Computed values

According to HSE06@PBE, the (100) facet of ordered Ga0.5Al0.5N (Pmn21, orthorhombic) (thickness t = 9.4 Å) has an EA of 3.0 eV.
According to PBE, Ti4NiAl11 (P4mm) has a density of states within about 0.4 eV of the Fermi energy of 0.521 states/eV per atom, a spin polarisation of the electronic states near the Fermi level of -2.43 % and a max. atomic spin moment ms of 0.318 Bohr magnetons.
At the PBEsol level, the (0001) facet of ilmenite-type ZnTiO3 (R-3, rhombohedral) (thickness t = 4.6 Å) shows an EA of 3.3 eV.
At the HSE06@PBE level, the (001) surface of AlTaO4 (P2/c) (4.9 Å film) shows a computed lowest direct band-gap energy E_dir of 4.590 eV.